r2SCAN on HSE06 geometries run on alpha-alumina, Zn-H pair (Zn_Al–H_i), charge +1, spin 1/2, about C1 symmetry, nucleus: H with 1 O at 0.99 Å, part of the defect, 2.52 Å from the atom with the most spin finished: isotropic hyperfine constant a of the ¹H nucleus = 0.41 MHz, ¹H dipolar hyperfine coupling T (A∥ = a_iso + 2T) = 2.75 MHz, Voronoi spin population of the atom = -0.001 electrons
r2SCAN on HSE06 geometries run on magnesium oxide (MgO), Ga-H pair (Ga_Mg–H_i), charge -1, spin 1/2, about C3v symmetry, nucleus: H with 1 Ga at 1.61 Å and 3 Mg at 1.84 Å, part of the defect, 1.61 Å from the atom with the most spin (remark: this charge is never the stable one) finished: isotropic hyperfine constant a of the ¹H nucleus = 209 MHz, ¹H dipolar hyperfine coupling T (A∥ = a_iso + 2T) = 1.44 MHz, Voronoi spin population of the atom = 0.099 electrons
r2SCAN on HSE06 geometries run on zinc-blende GaP in F-43m, Mg on Ga's site next to interstitial H, charge -1, spin 1/2, about Cs symmetry, nucleus: H with 1 P at 1.55 Å and 1 Mg at 2.13 Å, part of the defect, 3.99 Å from the atom with the most spin (remark: this charge is never the stable one) finished: isotropic hyperfine constant a of the ¹H nucleus = 409 MHz, ¹H dipolar hyperfine coupling T (A∥ = a_iso + 2T) = 0.66 MHz, Voronoi spin population of the atom = 0.207 electrons
hybrid DFT (HSE06) run on indium phosphide (InP), Si-H pair (Si_In–H_i), charge +1, spin 1/2, about C3v symmetry, nucleus: H with 1 P at 1.58 Å and 1 Si at 1.75 Å, part of the defect, 1.58 Å from the atom with the most spin (remark: this charge is never the stable one) finished: isotropic hyperfine constant a of the ¹H nucleus = -85.3 MHz, ¹H dipolar hyperfine coupling T (A∥ = a_iso + 2T) = 26.9 MHz, Voronoi spin population of the atom = 0.149 electrons, site-projected net spin of s character (PAW sphere) = -0.021 electrons, integrated p spin density inside the atomic PAW sphere = 0.014 electrons